Computed values

formula; system; functional; remark; energy of the parent bulk crystal relative to the bulk monoclinic (P21/c) phase [meV per cation]
free-standing (100) slab of tetragonal (P42/nmc) Hf₀.₅Zr₀.₅O₂ with 8 cation layers; indexed using lattice parameters 3.6, 3.6 and 5.2 Å, Hf planes alternating with Zr planes, 2 exchange(s) of type O → 2 F per 37 Å² on each of the two surfaces; r2SCAN on r2SCAN+rVV10 geometries; not checked against measurements; 113.7
free-standing rhombohedral (R3) HfO₂(111) slab with 5 cation layers; indexed on a 5.1 × 5.1 × 5.1 Å cell, with 1 × (OH⁻ added on the positive face and H⁺ added on the negative face) per 44 Å² cell, faces named by its polarization as cut; LDA on r2SCAN+rVV10 geometries; not checked against measurements; 182.9
slab model of the orthorhombic Pca21 ZrO₂ (001) surface (free-standing, 6 cation layers); polar axis c, with 1 × (3 O replaced by 2 N) on each face per 27 Å² cell, faces named by its polarization as cut; LDA on r2SCAN+rVV10 geometries; not checked against measurements; 40.1